Calculations on a 2D slab of rhombohedral molybdenum(IV) sulfide (number of layers: 1) with LAK yield a mean electron effective mass of 0.45 electron masses.
Calculations on monoclinic InB₅N₆ (Cm) with PBE yield a mean electron effective mass of 0.54 electron masses.
With PBEsol+D3(BJ), we obtain for monoclinic Ge₅SiAsP₅ (Cm) (remark: doubtful) a mean electron effective mass of 0.35 electron masses.
Calculations on Ge2SSe (P21/m) with GLLB-SC yield a mean electron effective mass of 0.27 electron masses.
With LAK, we obtain for monoclinic Sc₂TiSiO₇ (Cm) a mean electron effective mass of 3.21 electron masses.
Calculations on a sheet of BiSb5Te9 (Cm) (1 layer) with rev-vdW-DF2 yield a mean electron effective mass of 0.09 electron masses.
With PBEsol, we obtain for ScInGa3AlN6 (Cm) a mean electron effective mass of 0.20 electron masses.
With GLLB-SC, we obtain for a sheet of BiBr3 (C2/m) (1 layer) a mean electron effective mass of 0.58 electron masses.
With PBE+D3(BJ), we obtain for a 2D slab of monoclinic HfSSe (P2₁/m) (3 ML) a mean electron effective mass of 0.38 electron masses.
Calculations on Sn3Hf3S6TeSe5 (P31m) with PBE yield a mean electron effective mass of 0.52 electron masses.
Calculations on monoclinic Hf₂TiSnO₈ (P2) with PBEsol+U (remark: doubtful) yield a mean electron effective mass of 1.28 electron masses.
With PBE+D3(BJ), we obtain for Bi2Sb2Se3STe2 (Pm) a mean electron effective mass of 0.15 electron masses.
Calculations on orthorhombic magnesium dichloride (Pna2₁) with PBEsol yield a mean electron effective mass of 0.45 electron masses.
With PBE, we obtain for ScZrTiTaO8 (I-4) (remark: doubtful) a mean electron effective mass of 1.40 electron masses.
With GLLB-SC, we obtain for a 2D slab of hexagonal stannic oxide (P6₃mc) (number of layers: 1) a mean electron effective mass of 0.40 electron masses.
With LDA, we obtain for monoclinic HfSn₂S₅Se (Cm) (remark: doubtful: the gap is so narrow that the bands may be inverted) a mean electron effective mass of 0.59 electron masses.
Calculations on triclinic Sn₂GeSi₅ (P1) with SCAN (remark: doubtful) yield a mean electron effective mass of 0.19 electron masses.
With PBE+D3(BJ), we obtain for a 2D slab of monoclinic Hf₂Sn₂S₃Se₅ (Cm) (2 ML) a mean electron effective mass of 0.59 electron masses.
Calculations on a sheet of W2S3Se (Cm) (1 layer) with PBE+D3(BJ) (remark: doubtful) yield a mean electron effective mass of 0.42 electron masses.
Calculations on tetragonal Zn₃STe₂ (I4̄m2) with GLLB-SC yield a mean electron effective mass of 0.12 electron masses.
With PBE, we obtain for monoclinic Ag₄AlGa₃Se₄Te₄ (C2) a mean electron effective mass of 0.06 electron masses.
Calculations on KAgIn2Se4 (I-4) with PW91 yield a mean electron effective mass of 0.12 electron masses.
Calculations on rhombohedral Cs₂Ga₂Cl₃F₃ (R3m) with PBEsol (remark: doubtful) yield a mean electron effective mass of 0.61 electron masses.
With PBE+D3(BJ), we obtain for BiSbTeSe2 (R3m) a mean electron effective mass of 0.18 electron masses.